First-principles data

When wurtzite GaN with In on 33.3% of the cation sites ((0001) film at -1% biaxial strain, one quasi-random Ga32In16N48 cell, lowest unconstrained path found for polarization reversal in 48 formula units) is calculated with r2SCAN+rVV10 (remark: not checked against measurements), the ΔEsw (switching barrier) is 117.2 meV per formula unit.
We ran optB88-vdW//rev-vdW-DF2 on the reaction W((CH3)3CN)2* → W((CH3)3CN)* + (CH3)3CN* on Si-terminated tetragonal WSi2(112) (remark: this method puts whole depositions too far uphill) and found that its ΔE of reaction with adsorbates at infinite separation is 0.09 eV.
When the reaction of SiH2Cl2 with CH3CH(CH3)OH to form SiHCl2OCH(CH3)2 and H2 in the gas phase is calculated with PW6B95-D3(BJ)//ωB97X-D3(BJ) (remark: the same calculation in ωB97M-V missed its lab check on activation energies), the enthalpy barrier at 298 K with respect to the free reactants on the singlet potential energy surface is 100.2 kJ mol⁻¹.
We ran LAK + Boltzmann transport with a constant relaxation time on Nb3Te [Pm-3n] (r2SCAN structure) (remark: the same calculation in r2SCAN missed its lab check on Hall coefficients for a constant mean free path) and found that its normal Hall coefficient at 295 K (low field, negative for n-type conduction) is -3.85 ×10⁻¹⁰ m³/C.
When the first intermediate in the aqueous cleavage of the Si-Si bond of Si(SiH3)(OH)2-SiH3 (a cluster model of silicon) by NH2O⁻ (3 further explicit waters, etchant at 1 mol/L, associative path; at this point: adduct) is calculated with B3LYP-D4/C-PCM, the internuclear distance of the scissile Si–Si bond to the leaving group is 2.367 Å.
We ran B2GP-PLYP-D3(BJ)//ωB97X-D3(BJ) on the reaction B(CF3)2(g) → B(CF3)(g) + CF3(g) (remark: not checked against measurements) and found that its D_0 is 3.31 eV.
When heavily tin-doped 3C-SiC (F-43m) with 0.926% carbon-site substitution (4.5×10²⁰ cm⁻³) (periodic array of neutral dopants, at the undoped r2SCAN lattice, no spin-orbit coupling) is calculated with TASK on r2SCAN geometries (remark: not checked against measurements), the doping-induced valence band edge shift (aligned at the host cores) is -0.084 eV, the remaining spectral weight at the top of the valence band is 85 %, the percentage contribution of tin to the valence band maximum (VBM) is 1.2 %, the CBM energy of the doped crystal relative to the pristine CBM, after alignment at the host cores is -0.014 eV, the conduction-band-edge spectral weight after doping is 98 % and the tin character of the conduction band edge is 1.3 %.
When the aqueous cleavage of the Si-N bond of Si(OH)F2-NHSiH3 (a cluster model of silicon nitride) by HF with H3O⁺ (3 further explicit waters, etchant at 1 mol/L, its parts already together, associative path) is calculated with ωB97M-V/SMD//B3LYP-D4 (remark: this method missed its lab check), the complexation free energy at 25 °C (reactant complex minus separated reactants) is 28.1 kJ mol⁻¹, the Gibbs free energy of the first transition state (Si-F bond formation and 2 H transfers) relative to the separated reactants at 25 °C is 47.1 kJ mol⁻¹, the Gibbs free energy at 25 °C of adduct intermediate Int1 referenced to the infinitely separated reactants is 19.9 kJ mol⁻¹, the relative free energy at 25 °C of the adduct formed as the second intermediate, with the sum of the isolated reactants set to zero is -22.9 kJ mol⁻¹ and the Gibbs energy ΔG of the post-reactive complex relative to the reactants at infinite separation (25 °C) is -52.8 kJ mol⁻¹.
When the reaction CpH* → (Cp)* + H* on Ni/Si-terminated NiSi(010) (axes b < a < c) is calculated with optB88-vdW//rev-vdW-DF2 (remark: not checked against measurements), the ΔE of reaction with adsorbates at infinite separation is 0.06 eV.
When Re on Hf's site in free-standing monolayer 1T-HfS2 is calculated with HSE06 (remark: r2SCAN+rVV10 and HSE06 give different structures; such sites, shapes and spins missed their lab check), the Re–S bond length to the nearest neighbor (q = +1) is 2.30 Å and the Bader partial charge on the Re atom, cell charge +1 is 1.52 e.
When PF3 adsorbed on Al/Ru-terminated RuAl(110) (1.01 nm² cell) is calculated with rev-vdW-DF2, the work function Φ at 1.0 nm⁻² is 5.29 eV, the q_Bader per adsorbate (average, 1.0 nm⁻²) is -0.14 e, the work function Φ at 2.0 nm⁻² is 5.53 eV, the q_Bader per adsorbate (average, 2.0 nm⁻²) is -0.11 e, the work function Φ at 3.0 nm⁻² is 5.73 eV and the q_Bader per adsorbate (average, 3.0 nm⁻²) is -0.11 e.
When the band of the Si-Si stretch of Si bonded to C, two Cl and Si (mixed with the symmetric Si-Cl stretch of Cl bonded to Si; motion of the slab's own bonds; one mode per cell) at the reacting site after the step Si-H* + Si(nPr)Cl3 → Si-Si(nPr)Cl2* + HCl on dimerized Si(100) slab (2×1 reconstruction, one terminal H per dimer atom) (1.2 nm² cell) is calculated with rev-vdW-DF2 (remark: the product may have lower forms), the harmonic vibrational wavenumber ν̃ is 429 cm^-1.